DFT results

Compound; Symmetry; System; Method; Result
elpasolite Cs2LiLaCl6; Fm-3m; -; r²SCAN+rVV10; "G-modulus 12 GPa; modulus of elasticity in tension 32 GPa"
Sc₄CuGa₃; Amm2; -; r2SCAN; magnetization M 0.16 μB/atom
Ca₃V₂O₇; Cmc2₁; -; HSE06; calculated Eg^dir 2.26 eV
Ag₂Te₄O₁₁; P1̄; -; r2SCAN; magnetization M 0.00 μB/atom
AgRhS₂; P2₁/m; neutral vacancy on the Ag sublattice; r2SCAN; total magnetic moment change ΔM upon vacancy formation 0.00 Bohr magnetons
V₅SiC₂; I4/mcm; (310) slab; r2SCAN; surface formation energy 2.89 J/m2
Sr₃Hf₂O₇; Ccce; neutral vacancy on the O sublattice, under oxygen-rich conditions; r2SCAN; ΔEf 6.61 eV
MgTaOsIr; F4̄3m; -; r2SCAN; magnetization M 0.00 μB/atom